First-principles data

[optB88-vdW//rev-vdW-DF2] Hacac adsorbed on Sc/Si-terminated ScSi(010) (axes c < a < b), Hacac: acetylacetone (enol) (remark: the same calculation in rev-vdW-DF2 missed its lab check on binding energies; the program warned about an electronic state): G_ads (harmonic), 10 Pa, 200 °C = -1.52 eV, G_ads (harmonic), 10 Pa, 300 °C = -1.22 eV, G_ads (harmonic), 10 Pa, 400 °C = -0.92 eV
[r2SCAN+rVV10//rev-vdW-DF2] CH3I adsorbed on Si-terminated MnP-type RhSi(011) (axes b < a < c) (remark: the same calculation in rev-vdW-DF2 missed its lab check on binding energies): G_ads (harmonic), 10 Pa, 200 °C = 0.36 eV, G_ads (harmonic), 10 Pa, 300 °C = 0.58 eV, G_ads (harmonic), 10 Pa, 400 °C = 0.79 eV
[rev-vdW-DF2] atomic I on the Si-terminated MoSi2(112) surface (tetragonal phase) (remark: this method missed its lab check on binding energies): G_ads (harmonic), 10 Pa, 200 °C = -1.73 eV, G_ads (harmonic), 10 Pa, 300 °C = -1.52 eV, G_ads (harmonic), 10 Pa, 400 °C = -1.32 eV
[rev-vdW-DF2] BH2Cl adsorbed on Mo(321) (remark: this method missed its lab check on binding energies; some starts fell apart, so it may be short-lived): G_ads (harmonic), 10 Pa, 200 °C = -1.40 eV, G_ads (harmonic), 10 Pa, 300 °C = -1.13 eV, G_ads (harmonic), 10 Pa, 400 °C = -0.88 eV
[r2SCAN+rVV10//rev-vdW-DF2] WOF4/W(110) (remark: the same calculation in rev-vdW-DF2 missed its lab check on binding energies): G_ads (harmonic), 10 Pa, 200 °C = -2.05 eV, G_ads (harmonic), 10 Pa, 300 °C = -1.77 eV, G_ads (harmonic), 10 Pa, 400 °C = -1.50 eV
[r2SCAN+rVV10//rev-vdW-DF2] IrF4/Ir(211) (remark: the same calculation in rev-vdW-DF2 missed its lab check on binding energies; some starts fell apart, so it may be short-lived): G_ads (harmonic), 10 Pa, 200 °C = -2.21 eV, G_ads (harmonic), 10 Pa, 300 °C = -1.95 eV, G_ads (harmonic), 10 Pa, 400 °C = -1.69 eV
[RPBE//rev-vdW-DF2] CH3/Ru(10-11) (remark: the same calculation in rev-vdW-DF2 missed its lab check on binding energies): G_ads (harmonic), 10 Pa, 200 °C = -0.75 eV, G_ads (harmonic), 10 Pa, 300 °C = -0.50 eV, G_ads (harmonic), 10 Pa, 400 °C = -0.26 eV
[rev-vdW-DF2] atomic Cl adsorbed on Al-terminated θ-CuAl2(001) (remark: this method missed its lab check on binding energies): G_ads (harmonic), 10 Pa, 200 °C = -2.95 eV, G_ads (harmonic), 10 Pa, 300 °C = -2.75 eV, G_ads (harmonic), 10 Pa, 400 °C = -2.56 eV
[optB88-vdW//rev-vdW-DF2] SiH3OC(CH3)(CHC(CH3)(O))/CoSi2(111) (Si-terminated) (remark: the same calculation in rev-vdW-DF2 missed its lab check on binding energies; a lower, chelated state may have been missed): G_ads (harmonic), 10 Pa, 200 °C = 0.20 eV, G_ads (harmonic), 10 Pa, 300 °C = 0.49 eV, G_ads (harmonic), 10 Pa, 400 °C = 0.79 eV
[optB88-vdW//rev-vdW-DF2] CH3CH(CH3)NH2 adsorbed on Rh(111) (remark: the same calculation in rev-vdW-DF2 missed its lab check on binding energies): G_ads (harmonic), 10 Pa, 200 °C = -0.20 eV, G_ads (harmonic), 10 Pa, 300 °C = 0.06 eV, G_ads (harmonic), 10 Pa, 400 °C = 0.31 eV
[rev-vdW-DF2] Al(N(CH3)2)I2 on the Al-terminated γ-TiAl(110) surface (remark: this method missed its lab check on binding energies; some starts fell apart, so it may be short-lived): G_ads (harmonic), 10 Pa, 200 °C = -1.12 eV, G_ads (harmonic), 10 Pa, 300 °C = -0.82 eV, G_ads (harmonic), 10 Pa, 400 °C = -0.53 eV
[r2SCAN+rVV10//rev-vdW-DF2] CH3CHCH2 on Ni-terminated δ-Ni2Si(100), indexed with b < a < c (remark: the same calculation in rev-vdW-DF2 missed its lab check on binding energies): G_ads (harmonic), 10 Pa, 200 °C = -0.27 eV, G_ads (harmonic), 10 Pa, 300 °C = -0.02 eV, G_ads (harmonic), 10 Pa, 400 °C = 0.23 eV
[optB88-vdW//rev-vdW-DF2] SiH3OCH(CH3)2 adsorbate on the silicon-terminated (111) face of TiSi2 in the C54 structure (remark: the same calculation in rev-vdW-DF2 missed its lab check on binding energies): G_ads (harmonic), 10 Pa, 200 °C = 0.60 eV, G_ads (harmonic), 10 Pa, 300 °C = 0.87 eV, G_ads (harmonic), 10 Pa, 400 °C = 1.13 eV
[RPBE//rev-vdW-DF2] SiH3F adsorbed on Co/Si-terminated CoSi(100) (remark: the same calculation in rev-vdW-DF2 missed its lab check on binding energies; some starts fell apart, so it may be short-lived): G_ads (harmonic), 10 Pa, 200 °C = 0.53 eV, G_ads (harmonic), 10 Pa, 300 °C = 0.77 eV, G_ads (harmonic), 10 Pa, 400 °C = 1.00 eV
[r2SCAN+rVV10//rev-vdW-DF2] Al(CH3)2F(ads) on Al3Ti(110) with Al termination (remark: the same calculation in rev-vdW-DF2 missed its lab check on binding energies; some starts fell apart, so it may be short-lived): G_ads (harmonic), 10 Pa, 200 °C = -0.22 eV, G_ads (harmonic), 10 Pa, 300 °C = 0.05 eV, G_ads (harmonic), 10 Pa, 400 °C = 0.32 eV
[r2SCAN+rVV10//rev-vdW-DF2] adsorbed SiClI3 on Ni/Si-terminated NiSi(111) (remark: the same calculation in rev-vdW-DF2 missed its lab check on binding energies): G_ads (harmonic), 10 Pa, 200 °C = 0.55 eV, G_ads (harmonic), 10 Pa, 300 °C = 0.82 eV, G_ads (harmonic), 10 Pa, 400 °C = 1.08 eV
[optB88-vdW//rev-vdW-DF2] MoOCl3(ads) on Mo3Si(110) with Si termination (remark: the same calculation in rev-vdW-DF2 missed its lab check on binding energies): G_ads (harmonic), 10 Pa, 200 °C = -1.59 eV, G_ads (harmonic), 10 Pa, 300 °C = -1.27 eV, G_ads (harmonic), 10 Pa, 400 °C = -0.95 eV
[r2SCAN+rVV10//rev-vdW-DF2] N2 adsorbed on Si-terminated NiSi2(111) (remark: the same calculation in rev-vdW-DF2 missed its lab check on binding energies): G_ads (harmonic), 10 Pa, 200 °C = 0.77 eV, G_ads (harmonic), 10 Pa, 300 °C = 0.94 eV, G_ads (harmonic), 10 Pa, 400 °C = 1.11 eV
[optB88-vdW//rev-vdW-DF2] adsorbed CO2 on Al/Ni-terminated NiAl(110) (remark: the same calculation in rev-vdW-DF2 missed its lab check on binding energies): G_ads (harmonic), 10 Pa, 200 °C = 0.43 eV, G_ads (harmonic), 10 Pa, 300 °C = 0.67 eV, G_ads (harmonic), 10 Pa, 400 °C = 0.92 eV